Computed values

| crystal | space group | theory | magnetic moment [μB/atom] |
|---|---|---|---|
| SbOF | P2₁3 | PBE | 0.00 |
| Ir₂InLuS₆ | R3 | r²SCAN | 0.00 |
| Cu2Mg3Co5O10 | P-1 | r2SCAN+U | 0.65 |
| TiReFeAl | F-43m | r²SCAN | 0.00 |